First-principles data

[r2SCAN] LiGdCu2Sb2 in P-3m1 (remark: the magnetic order is undecided): maximum magnetic moment on an individual atom = 7.06 Bohr magnetons, μ_0M_s = 0.69 T, magnitude of the spin polarisation P at the Fermi energy = 60 %, energy of the lowest non-ferromagnetic order relative to the ferromagnetic state = 3 meV per magnetic atom
[r2SCAN] PuInBi₂ in #123: maximum magnetic moment on an individual atom = 5.36 Bohr magnetons, μ_0M_s = 0.00 T, magnitude of the spin polarisation P at the Fermi energy = 0.00 %, energy of the lowest non-ferromagnetic order relative to the ferromagnetic state = -79 meV per magnetic atom
[r2SCAN] Ta₃O₈ in #51 (remark: the magnetic order is undecided): maximum magnetic moment on an individual atom = 0.22 Bohr magnetons, μ_0M_s = 0.08 T, magnitude of the spin polarisation P at the Fermi energy = 87 %, energy of the lowest non-ferromagnetic order relative to the ferromagnetic state = 2 meV per magnetic atom
[r2SCAN0] Ca₁₆Zr₁₅VO₄₈ in #2 (remark: the magnetic order is undecided): maximum magnetic moment on an individual atom = 0.81 Bohr magnetons, μ_0M_s = 0.01 T
[r2SCAN] Y₃PtGe₂ in #62 (remark: the magnetic order is undecided): maximum magnetic moment on an individual atom = 0.08 Bohr magnetons, μ_0M_s = 0.06 T, magnitude of the spin polarisation P at the Fermi energy = 22 %
[r2SCAN] Ti₅AgSn₃ in #193 (remark: the magnetic order is undecided): maximum magnetic moment on an individual atom = 0.61 Bohr magnetons, μ_0M_s = 0.15 T, magnitude of the spin polarisation P at the Fermi energy = 2 %, energy of the lowest non-ferromagnetic order relative to the ferromagnetic state = 2 meV per magnetic atom
[r2SCAN] UHfZr2N4 in R3m (remark: the magnetic order is undecided): maximum magnetic moment on an individual atom = 1.58 Bohr magnetons, μ_0M_s = 0.24 T, magnitude of the spin polarisation P at the Fermi energy = 16 %, energy of the lowest non-ferromagnetic order relative to the ferromagnetic state = 1 meV per magnetic atom
[r2SCAN] Fe₆AlSn in #123: maximum magnetic moment on an individual atom = 2.74 Bohr magnetons, μ_0M_s = 1.71 T, magnitude of the spin polarisation P at the Fermi energy = 33 %, energy of the lowest non-ferromagnetic order relative to the ferromagnetic state = 64 meV per magnetic atom
[r2SCAN] ErCoSi in #62 (remark: 4f moments left out): maximum magnetic moment on an individual atom = 0.96 Bohr magnetons, μ_0M_s = 0.00 T, magnitude of the spin polarisation P at the Fermi energy = 0.00 %, energy of the lowest non-ferromagnetic order relative to the ferromagnetic state = -26 meV per magnetic atom
[r2SCAN] Ni₅Ga₂Sb in #139 (remark: the magnetic order is undecided): maximum magnetic moment on an individual atom = 0.12 Bohr magnetons, μ_0M_s = 0.05 T, magnitude of the spin polarisation P at the Fermi energy = 1 %, energy of the lowest non-ferromagnetic order relative to the ferromagnetic state = 1 meV per magnetic atom
[r2SCAN+U] Ba₁₆Co₁₅VO₄₈ in #2 (remark: the magnetic order is undecided): maximum magnetic moment on an individual atom = 1.42 Bohr magnetons, μ_0M_s = 0.00 T, energy of the lowest non-ferromagnetic order relative to the ferromagnetic state = -1 meV per magnetic atom
[r2SCAN+rVV10] PdIn₇As₈S₃₂ in #5 (remark: the magnetic order is undecided): maximum magnetic moment on an individual atom = 0.33 Bohr magnetons, μ_0M_s = 0.01 T, energy of the lowest non-ferromagnetic order relative to the ferromagnetic state = 0.0 meV per magnetic atom
[r2SCAN+U] Li₆Mn₂O₇ in #2: maximum magnetic moment on an individual atom = 2.54 Bohr magnetons, μ_0M_s = 0.00 T, energy of the lowest non-ferromagnetic order relative to the ferromagnetic state = -14 meV per magnetic atom
[r2SCAN] Mn6AlSi in C2/m (remark: the magnetic order is undecided): maximum magnetic moment on an individual atom = 3.32 Bohr magnetons, μ_0M_s = 0.00 T, magnitude of the spin polarisation P at the Fermi energy = 0.00 %
[r2SCAN] Nd2Fe4Ir13 in R3m (remark: 4f moments left out): maximum magnetic moment on an individual atom = 3.40 Bohr magnetons, μ_0M_s = 0.00 T, magnitude of the spin polarisation P at the Fermi energy = 0.00 %, energy of the lowest non-ferromagnetic order relative to the ferromagnetic state = -41 meV per magnetic atom
[r2SCAN] Fe₃AlC in #166: maximum magnetic moment on an individual atom = 2.13 Bohr magnetons, μ_0M_s = 0.00 T, magnitude of the spin polarisation P at the Fermi energy = 0.00 %, energy of the lowest non-ferromagnetic order relative to the ferromagnetic state = -84 meV per magnetic atom
[r2SCAN] CeAgCd in #194: maximum magnetic moment on an individual atom = 1.12 Bohr magnetons, μ_0M_s = 0.00 T, magnitude of the spin polarisation P at the Fermi energy = 0.00 %, energy of the lowest non-ferromagnetic order relative to the ferromagnetic state = -4 meV per magnetic atom
[r2SCAN] Y₂GaTe in #63: maximum magnetic moment on an individual atom = 0.04 Bohr magnetons, μ_0M_s = 0.02 T, magnitude of the spin polarisation P at the Fermi energy = 8 %
[r2SCAN+rVV10] Mg₄VO₅ in #166: maximum magnetic moment on an individual atom = 2.08 Bohr magnetons, μ_0M_s = 0.00 T, energy of the lowest non-ferromagnetic order relative to the ferromagnetic state = -382 meV per magnetic atom
[r2SCAN] Sr₂FeAlO₆ in #123: maximum magnetic moment on an individual atom = 2.69 Bohr magnetons, μ_0M_s = 0.40 T, magnitude of the spin polarisation P at the Fermi energy = 50 %, energy of the lowest non-ferromagnetic order relative to the ferromagnetic state = 9 meV per magnetic atom
[r2SCAN] CrRh6Ga5 in Cmmm (remark: the magnetic order is undecided): maximum magnetic moment on an individual atom = 3.16 Bohr magnetons, μ_0M_s = 0.27 T, magnitude of the spin polarisation P at the Fermi energy = 52 %, energy of the lowest non-ferromagnetic order relative to the ferromagnetic state = -6 meV per magnetic atom
[r2SCAN] CaLaCoNbO₆ in #7: maximum magnetic moment on an individual atom = 2.56 Bohr magnetons, μ_0M_s = 0.00 T, energy of the lowest non-ferromagnetic order relative to the ferromagnetic state = -10 meV per magnetic atom
[r2SCAN+rVV10] V5Ge3 in P63/mcm (remark: the magnetic order is undecided): maximum magnetic moment on an individual atom = 1.41 Bohr magnetons, μ_0M_s = 0.16 T, magnitude of the spin polarisation P at the Fermi energy = 18 %
[r2SCAN] Y15MoAu16 in Fm-3m: maximum magnetic moment on an individual atom = 2.89 Bohr magnetons, μ_0M_s = 0.04 T, magnitude of the spin polarisation P at the Fermi energy = 7 %, energy of the lowest non-ferromagnetic order relative to the ferromagnetic state = 6 meV per magnetic atom
[r2SCAN] Gd4O4Se3 in Amm2: maximum magnetic moment on an individual atom = 6.86 Bohr magnetons, μ_0M_s = 0.00 T, energy of the lowest non-ferromagnetic order relative to the ferromagnetic state = -6 meV per magnetic atom
[r2SCAN] Co2Ga3 in P-3m1 (remark: the magnetic order is undecided): maximum magnetic moment on an individual atom = 0.72 Bohr magnetons, μ_0M_s = 0.23 T, magnitude of the spin polarisation P at the Fermi energy = 44 %, energy of the lowest non-ferromagnetic order relative to the ferromagnetic state = 1 meV per magnetic atom
[r2SCAN+rVV10] CaMnC in #134: maximum magnetic moment on an individual atom = 2.94 Bohr magnetons, μ_0M_s = 0.00 T, magnitude of the spin polarisation P at the Fermi energy = 0.00 %, energy of the lowest non-ferromagnetic order relative to the ferromagnetic state = -132 meV per magnetic atom
[r2SCANh] Sr₈Hf₇WN₁₆ in #12: maximum magnetic moment on an individual atom = 0.37 Bohr magnetons, μ_0M_s = 0.02 T
[r2SCAN] VBe₈Sn₃Si₄P₁₆ in #82 (remark: the magnetic order is undecided): maximum magnetic moment on an individual atom = 1.00 Bohr magnetons, μ_0M_s = 0.02 T, energy of the lowest non-ferromagnetic order relative to the ferromagnetic state = -9 meV per magnetic atom
[r2SCAN+U] Co(HCO₂)₂·2H₂O in #14: maximum magnetic moment on an individual atom = 2.64 Bohr magnetons, μ_0M_s = 0.00 T, energy of the lowest non-ferromagnetic order relative to the ferromagnetic state = -2 meV per magnetic atom
[r2SCAN] MgTi₄Co₅ in #123 (remark: the magnetic order is undecided): maximum magnetic moment on an individual atom = 1.41 Bohr magnetons, μ_0M_s = 0.28 T, magnitude of the spin polarisation P at the Fermi energy = 51 %, energy of the lowest non-ferromagnetic order relative to the ferromagnetic state = 1 meV per magnetic atom
[r2SCAN+rVV10] Sc₄CSb₂ in #139 (remark: the magnetic order is undecided): maximum magnetic moment on an individual atom = 0.18 Bohr magnetons, μ_0M_s = 0.10 T, magnitude of the spin polarisation P at the Fermi energy = 30 %, energy of the lowest non-ferromagnetic order relative to the ferromagnetic state = 4 meV per magnetic atom